| Crystal | Case | Method | Remark | Result |
|---|---|---|---|---|
| amorphous gallium zinc oxide (1:1 Ga:Zn) with one O replaced by N | O site originally coordinated by Ga (1.79 Å) and two Zn (1.90, 1.95 Å), E_F at the CBM, referenced to ½N₂ and ½O₂ | DD-PBE0 | a learned potential made the glass; not checked against measurements, and a related check on crystals missed; a single hole may be bound too weakly; one site in one model | formation energy (charge 0) 4.57 eV |
| Cl occupying the oxygen site in underdense a-InGaZnO₄ (ρ = 4.75 g cm⁻³) | O site originally coordinated by Ga (1.82 Å) and two In (2.06, 2.11 Å), E_F at the CBM, referenced to ½Cl₂ and ½O₂ | HSE06 | a learned potential made the glass; not checked against measurements; one site in one model; a lower form of another sort isn't counted | formation energy (charge +1) 2.21 eV |
| SiH₂Cl adsorbed on the Mo(321) surface | - | rev-vdW-DF2 | this method missed its lab check; some starts fell apart, so it may be short-lived | formation energy (against SiH4(g), HCl(g) and H2(g)) -3.46 eV |
| CH₃N/CoSi₂(111) (Si-terminated, Si precoverage 13.5 nm⁻²) | 1.12 nm² surface supercell | rev-vdW-DF2 | this method missed its lab check on clean surfaces; the surface itself rearranges | formation energy (against CH4(g), NH3(g) and H2(g)) 0.21 eV; change in adsorption energy from the clean surface (positive if weaker) -0.88 eV |
| cyclo[CCH(O)CH2CH2CCHCH2CH] adsorbed on Ir(111) | - | r2SCAN+rVV10//rev-vdW-DF2 | the same calculation in rev-vdW-DF2 missed its lab check | formation energy (against H2O(g), CH4(g) and H2(g)) 7.33 eV |
| interstitial O₂ in amorphous In-Zn-O (In:Zn = 1:3) | at a site beside a void where it rests at charge -1 as a superoxide ion, with O bonded to Zn at 2.15 Å, Zn at 2.31 Å, and O bonded to Zn at 2.06 Å, Zn at 2.21 Å, Fermi level at the conduction band minimum, against O2 gas | HSE06 | a learned potential made the glass; not checked against measurements, and a related check on crystals missed; without dispersion; one site in one model | formation energy (charge -1) 0.63 eV; formation energy (charge -2) 0.33 eV |
| SiIOH adsorbed on Ru/Si-terminated CsCl-type RuSi(110) | - | RPBE//rev-vdW-DF2 | the same calculation in rev-vdW-DF2 missed its lab check | formation energy (against H2O(g), SiH4(g), HI(g) and H2(g)) -1.84 eV |
| AlH₂ adsorbed on the Ru(0001) surface | - | r2SCAN+rVV10//rev-vdW-DF2 | the same calculation in rev-vdW-DF2 missed its lab check | formation energy (against Al(s) and H2(g)) -1.90 eV |
| Cl_i in a-In-Ga-Zn-O (In:Ga:Zn = 4:1:1) | site that at charge -1 holds Cl as chloride bridging three In cations at 2.59, 2.72 and 2.72 Å, Fermi energy at the conduction band bottom, half of one Cl₂ molecule as reference | HISS | a learned potential made the glass; not checked against measurements; one site in one model | formation energy (charge -1) -0.99 eV |
| CH adsorbed on the Cu(111) surface | - | optB88-vdW//rev-vdW-DF2 | the same calculation in rev-vdW-DF2 missed its lab check | formation energy (against CH4(g) and H2(g)) 2.45 eV |
| CH3N adsorbed on Si-terminated PtSi(011) (axes b < a < c) | - | rev-vdW-DF2 | this method missed its lab check; the surface itself rearranges | formation energy (against CH4(g), NH3(g) and H2(g)) 1.00 eV |
| Ti(N(CH3)2)2(CH3)Cl adsorbed on Al-terminated γ-TiAl(110) | - | optB88-vdW//rev-vdW-DF2 | the same calculation in rev-vdW-DF2 missed its lab check | formation energy (against Ti(s), CH4(g), NH3(g), HCl(g) and H2(g)) -0.47 eV |
| atomic O coadsorbed with 2.0 preadsorbed CH₂CHCH₂ per nm² on Rh(111) | 1.01 nm² surface supercell | r2SCAN+rVV10//rev-vdW-DF2 | the same calculation in rev-vdW-DF2 missed its lab check on clean surfaces; the slab's lower magnetic state isn't used | formation energy (against H2O(g) and H2(g)) 0.11 eV; change in adsorption energy from the clean surface (positive if weaker) -0.05 eV |
| PO adsorbed on Ni-terminated δ-Ni2Si(100) (axes b < a < c) | - | r2SCAN+rVV10//rev-vdW-DF2 | the same calculation in rev-vdW-DF2 missed its lab check | formation energy (against H2O(g), PH3(g) and H2(g)) -1.11 eV |
| COOH adsorbed on Pt(111) | - | optB88-vdW//rev-vdW-DF2 | the same calculation in rev-vdW-DF2 missed its lab check | formation energy (against H2O(g), CH4(g) and H2(g)) 1.30 eV |
| a-In-Zn-O (In:Zn = 1:1) containing an F_i defect | site occupied as fluoride at defect charge -1, F lying 2.12 Å from one In and 2.27 and 2.38 Å from two Zn cations, electron chemical potential at the CBM, ½F₂ reference state | HSE06 (relaxed in HSE06) | a learned potential made the glass; not checked against measurements; one site in one model | formation energy (charge -1) -2.95 eV |